Calculated properties

r2SCAN with HSE06 band edges + a polaron self-interaction correction predicts that a gadolinium substitutional on silicon (Gd_Si) in zircon-type hafnium orthosilicate (optimal growth conditions for doping, Gd at -8.08 eV and Si at -7.1 eV on a chemical-potential scale where the pure elements are 0) (remark: not converged with the cell's size; the guest's 4f shell is frozen; not checked against measurements) has a defect formation energy at the valence band maximum (q = 0) of 5.76 eV.

RPBE//rev-vdW-DF2 gives the reaction Al(C2H5)(dmap)* → Al(C2H5)* + dmap* on Al-terminated Ni2Al3(10-11) (dmap: 1-dimethylamino-2-propoxide) (remark: this method puts whole depositions too far uphill) a ΔE_rxn (species adsorbed separately) of -0.28 eV.

HSE06 predicts that a nitrogen substitutional on oxygen adjacent to a scandium substitutional on hafnium (N_O–Sc_Hf) in HZO (No. 7) (polar orthorhombic phase, Hf and Zr in alternate (001) planes, charge +3, spin 1/2, on the O site with 2 Hf and 1 Zr at a mean 2.11 Å, about C1 symmetry, nucleus: Sc with 6 O at 1.96 to 2.25 Å and 1 N at 2.29 Å, part of the defect, 2.29 Å from the atom with the most spin) (remark: transition-metal guests' couplings missed their lab check) has an a_iso(⁴⁵Sc) of -17.8 MHz and a (A_∥ − a_iso)/2 for the ⁴⁵Sc nucleus of 3.26 MHz.

r2SCAN-D4 on a saddle from the learned potential OrbMol-v2 gives the gas-phase ligand exchange Mo(N(CH3)2)4 + SiH2I2 → Mo(N(CH3)2)3I + SiH2IN(CH3)2 (remark: not checked against measurements; DFT didn't confirm this saddle) an electronic energy of the transition structure in step 1 of the 2-step singlet mechanism referenced to the isolated reactants of -1.1 kJ mol⁻¹.

r2SCAN with semicore states predicts that a Ga atom (bonded to 4 O at 1.82 to 1.89 Å) in a-In–Ga–Zn–O with cation ratio In:Ga:Zn = 2:1:3 (quenched, defect-free, sample ID 5) (remark: such values missed their lab check; a learned potential made the glass; the sign means little, as η is near 1) has a ⁷¹Ga C_Q of -16.2 MHz.

r2SCAN on HSE06 geometries gives a substitutional potassium impurity at the zinc site in ZnO (charge 0, spin 1/2, about Cs symmetry, nucleus: K with 5 O at 2.39 to 3.16 Å, part of the defect, 2.39 Å from the atom with the most spin) (remark: the isotropic part lacks core polarization) an isotropic ³⁹K hyperfine coupling a of -0.71 MHz and an anisotropic ³⁹K hyperfine constant b (A∥ = a + 2b) of 2.12 MHz.

r2SCAN+rVV10 predicts that a TaN(111)(Ta-terminated)/ZrO2(001)/TaN(111)(Ta-terminated) supercell in short circuit, with ZrO2 in the monoclinic P21/c phase (8 cation planes thick, clamped to the polar phase's lattice, twofold axis a along the polar phase's long axis, rock-salt TaN strained to fit the film, abrupt single-domain model, at the wider of its two interfaces) (remark: not checked against measurements; the film reconstructed here) has an O(film)–Ta(electrode) contacts per unit interface area of 18.8 per nm², a shortest distance from a film oxygen atom to an electrode tantalum atom of 2.06 Å, an avg. contact length, film O to electrode Ta of 2.21 Å, a Zr(film)–Ta(electrode) contacts per unit interface area of 28.8 per nm², a shortest distance from a film zirconium atom to an electrode tantalum atom of 2.81 Å and an avg. contact length, film Zr to electrode Ta of 3.35 Å.

r2SCAN gives O interstitial near the amorphous HfO2/amorphous Al2O3 interface (charge-dependent bonding (+2: 3 Hf + 1 O, -2: 4 Hf), 5.8 Å within a-HfO2 from interface 1) (remark: one site in one model; the glass itself may hold the carrier; the same calculation in HSE06 missed its lab check) a +2/0 CTL referenced to the VBM of amorphous HfO2 of 0.25 eV.

HSE06 on r2SCAN geometries predicts that MgZnO2 (Pmc21) with Ga on 12.5% of the Zn sites (2.6×10²¹ cm⁻³) (ordered alloy, periodic array of neutral dopants, at the undoped r2SCAN lattice, no spin-orbit coupling) (remark: not checked against measurements) has an energy shift upon doping of the lowest component of the split valence band maximum of -0.498 eV, a Bloch spectral weight of the lowest level of the split VBM of 11 %, a shift of the second-lowest VBM sublevel (doped − undoped) of -0.074 eV and a spectral weight in the next-to-lowest level arising from valence band edge splitting of 79 %.

r2SCAN on r2SCAN+rVV10 geometries predicts that intact adsorbed PCl3 on (0001) surface of ruthenium with every fcc hollow occupied by one hydrogen atom (surface concentration Γ = 0.99 nm⁻²) has a work function of the adsorbate-covered surface of 4.82 eV.

G0W0@ωB97X-D3(BJ)//ωB97X-D3(BJ) gives gaseous Ir(Me-amd)(C2H4)2 (name: (N,N'-dimethylacetamidinato)bis(ethylene)iridium) (remark: not checked against measurements) a BE of occupied level 25 (levels counted from the highest, degeneracies grouped) of 29.2 eV.

HSE06 predicts that a nitrogen substitutional on oxygen (N_O) in cassiterite (stannic oxide) (total magnetic moment 1 μB for q = +4 and 2 μB for q = +3, metastable configuration at q = +3) (remark: it has rearranged away from the named sites; the same atoms are lower as another defect; one charge is never the lowest (negative U); from an extrapolated curve; such values missed their lab check) has a relaxation energy in charge state +3, from the equilibrium geometry of charge state +4 of 0.66 eV and a S_HR in charge state +3, from the geometry of charge state +4 of 26.

rev-vdW-DF2 predicts that adsorbed CHN(CH)CHCHN on Co/Si-terminated CoSi2(110) (remark: this method missed its lab check) has a ΔE_f (vs. CH4(g), NH3(g), H2(g)) of 5.37 eV.

PBEsol ΔSCF on r2SCAN+rVV10 geometries gives an S atom (bonded to 4 F, and to Cu of the surface) of intact adsorbed SF4 on bare Cu(111) surface (surface concentration Γ = 1.14 nm⁻²) (remark: its lab check passed, but had no case like this) a BE(S 2p3/2) relative to the Fermi edge with single-line experimental calibration of 167.68 eV.

PBEsol gives the [010] step on the (100) surface of tungsten (No. 229) (vicinal model: unreconstructed (501), single-height steps, terrace width = 7.9 Å) (remark: the same calculation in r2SCAN+rVV10 missed its lab check; the unreconstructed terrace may be unstable against steps) a ledge formation energy per edge repeat unit of -68 meV and a step energy per unit length of -21.6 meV/Å.

LAK on r2SCAN geometries predicts that an O atom (bonded to 2 In and 1 Ga at 1.87 to 2.10 Å) (the higher in coupling of 2 such) in amorphous In-Ga mixed oxide with a molar In-to-Ga ratio of 2:1 (quenched, defect-free, sample ID 6) (remark: such values missed their lab check; a learned potential made the glass) has a C_Q(¹⁷O) of 4.22 MHz.

HSE06-D3(BJ)//r2SCAN+rVV10 with a ωB97M-V cluster correction gives the etch step (*O)SiF3 + HF(g) + H2O(g) → *OH + H2O(g) + SiF4(g) (HF breaking the last Si-O back bond, with H2O as the proton's relay; once the site has reacted with 2 HF) on α-SiO2 (quartz) (10-10) with 7.6 vicinal Si–OH per nm² (simulation box with 1.31 nm² in-plane area) (remark: not checked against measurements) an energy change on co-adsorbing the two unreacted molecules (negative means bound) of -1.20 eV, a relative energy of the separated products (separated reactants = 0) of -0.15 eV, an E(adsorbed products) − E(separated reactants) of -0.72 eV and an energy change on desorption of both gaseous product molecules of 0.57 eV.

optB88-vdW on rev-vdW-DF2 geometries predicts that an ordered monolayer of the carboxylic acid C7HF5O2 (R-COOH → RCOO* + ½ H2, R = pentafluorophenyl) on clean gold (111) surface (2.75 molecules per square nanometre, with 1 in the computational cell) (remark: this kind of calculation missed its lab check; such changes were mostly too negative; noisy by about 0.05 eV; without the herringbone reconstruction) has a work function shift relative to the uncoated surface of 0.61 eV.

PBEsol ΔSCF on HSE06 geometries gives a Ga atom (bonded to 1 O at 1.91 Å and 3 N at 1.95 to 1.97 Å; 5.2 Å from the defect's centre; 0.8 Å into the GaN from the interface at the Ga face (0001) of GaN) at a Ga vacancy (charge +3; 6.1 Å into the GaN from the interface at the Ga face (0001) of GaN) in a stack of Al2O3 on (0001) GaN (remark: atoms' shifts narrowly missed their lab check; one small model of the interface; the glass has partly ordered; atoms move off their sites) a Ga 2p core-level shift relative to the mean binding energy inside defect-free GaN of 1.25 eV, an initial-state contribution to the Ga 2p core-level shift relative to the mean line position inside defect-free GaN of 1.02 eV and a Ga 2p CLS, final-state term (zero at the mean line inside defect-free GaN) of 0.23 eV.

LAK on r2SCAN geometries gives an O atom (neighbours Ga at 1.88 Å (which has 4 O), In at 2.05 Å (5 O), In at 2.36 Å (7 O), In at 2.44 Å (6 O); 2.31 Å from the defect) at an O vacancy (charge +2; the missing O was bonded to 3 In and 1 Ga; nearest metals In at 2.4 Å, In at 2.4 Å, In at 2.5 Å, Ga at 2.6 Å and Ga at 2.6 Å) in a-In–Ga–Zn–O with cation ratio In:Ga:Zn = 2:3:1 (remark: such values missed their lab check; a learned potential made the glass; includes a lasting rearrangement of the glass) a C_Q(¹⁷O) of -2.15 MHz and an asymmetry parameter of the nuclear quadrupole interaction of 0.80.

DD-PBE0 gives N on O's site in amorphous Ga-Zn oxide (Ga:Zn = 1:2) (at an O site originally bonded to Ga at 1.77 Å, Zn at 1.90 Å, Zn at 1.96 Å, Fermi level at the conduction band minimum, against ½N2 and ½O2) (remark: a learned potential made the glass; not checked against measurements, and a related check on crystals missed; a single hole may be bound too weakly; one site in one model) an E_form, charge state 0 of 4.60 eV.

HSE06 predicts that a tantalum substitutional on gallium (Ta_Ga) in GaAl3P4 (No. 215) (ordered compound, μ_i set to the pure elements) (remark: a hybrid suits this metal reservoir poorly; not checked against measurements) has a defect formation energy at mid-gap of 2.16 eV, an equilibrium charge state for a mid-gap Fermi level of 1 e, a defect formation energy at the valence band maximum (q = +2) of 0.42 eV, a defect formation energy at the valence band maximum (q = +1) of 1.01 eV and a defect formation energy at the valence band maximum (q = 0) of 2.25 eV.

PBEsol ΔSCF on r2SCAN+rVV10 geometries predicts that a Zr atom (bonded to 4 Cl, and to 2 F of the surface) of intact adsorbed ZrCl4 on F–Si(100)(2×1) with one Si–F bond per dimer atom (surface concentration Γ = 0.85 nm⁻²) (remark: not checked against measurements; at best metastable, as a reacted form is lower; less sure, as electrons probably drifted into a level that the hole pulls down; less sure for a transition metal in a compound) has a Zr 3d5/2 BE shift from Zr with 4 bonded Cl neighbors in ZrCl4 vapor of -1.03 eV.

r2SCAN+rVV10//rev-vdW-DF2 predicts that SiCl4 adsorbed on the CO-precovered (6.9 nm⁻²), Ni/Si-terminated NiSi(111) surface (slab area 1.16 × 10⁻¹⁴ cm² per cell) (remark: the same calculation in rev-vdW-DF2 missed its lab check on clean surfaces; the surface itself rearranges) has an adsorption energy E_ads (negative = bound) of -0.56 eV and an adsorption energy penalty vs. the clean surface (positive = weaker binding) of -0.12 eV.

r2SCAN on HSE06 geometries predicts that a hafnium substitutional on aluminum adjacent to a hafnium substitutional on aluminum (Hf_Al–Hf_Al) in corundum (aluminum oxide) (charge 0, spin 1, about Ci symmetry, nucleus: Al with 6 O at 1.84 to 2.01 Å, 3.57 Å from the atom with the most spin, mean of 2 alike) (remark: the ground state is unsure; the isotropic part lacks core polarization) has an a_iso(²⁷Al) of 6.71 MHz and a ²⁷Al anisotropic hyperfine constant b (A∥ = a + 2b) of 0.46 MHz.

HSE06 ΔSCF on r2SCAN geometries gives an O atom (of a hydroxyl; neighbours Ga at 1.92 Å (which has 4 O), Zn at 1.98 Å (4 O); H at 0.980 Å; 0.98 Å from the defect) at interstitial H (charge -1; as a hydroxyl; nearest metals Zn at 2.4 Å, Ga at 2.4 Å, Ga at 2.6 Å, Ga at 2.8 Å and Zn at 3.1 Å) in a-In–Ga–Zn–O with cation ratio In:Ga:Zn = 1:3:6 (remark: a learned potential made the glass; metals trap two of the electrons, and in HSE06 such forms are almost never as stable as charge +1; without the cell's charged background, about 0.2 eV higher per unit of positive charge) an O 1s BE shift vs. mean O BE of the defect-free film of 1.51 eV.

rev-vdW-DF2 predicts that the reaction AlFI* → AlI* + F* on Al-terminated D023-ZrAl3(110) has a length of the breaking Al-F bond in the transition state of 3.45 Å, a magnitude of the imaginary vibrational wavenumber at the saddle point, slab kept rigid of 59 cm⁻¹, a Q_ads^TS (Bader, net) of -1.15 e and a ZPE correction to the forward barrier of -0.02 eV.

r2SCAN gives P trapped at a vacancy of Ir in IrO2 (P42/mnm) (P next to 6 O) a P Bader charge of 3.50 e and a volume of the P atom's Bader basin of 3.4 Å³.

rev-vdW-DF2 predicts that the reaction CHNH* → HCN* + H* on Al/Ru-terminated RuAl(110) (remark: not checked against measurements) has a ΔE_rxn (species adsorbed separately) of -0.33 eV.

HSE06 (relaxed in HSE06) gives hydrogen interstitial defect in amorphous In-Ga-Mg oxide of metal composition In:Ga:Mg = 1:1:1 (N = 154 atoms, sample 2, E_F − E_CBM = 0, with respect to ½H2) (remark: a learned potential made the glass; not checked against measurements; includes a lasting rearrangement of the glass) a formation energy at the energetically preferred site for a hydroxyl beside a pair of trapped electrons, net charge -1 of -0.22 eV.

B3LYP-D4/C-PCM gives the intermediate in the aqueous oxidation of the Si-Si bond of SiH(OSiH3)2-SiH3 (a cluster model of silicon's native oxide) by peracetic acid with HF (3 further explicit waters, etchant at 1 mol/L, its parts already together, multistep oxidation; at this point: adduct) a Si–Si distance to the leaving group of 2.346 Å.

PBEsol gives Pt at a Σ = 13 (431)[-111] symmetric tilt GB in body-centred cubic Mo (solute concentration at the boundary of 1 atom/1.01 nm²) (remark: only its sign in r2SCAN was checked against measurements) a Rice-Wang change in work of separation per solute atom, solute at its most stable site on either fracture surface (negative if embrittling) of -0.53 eV.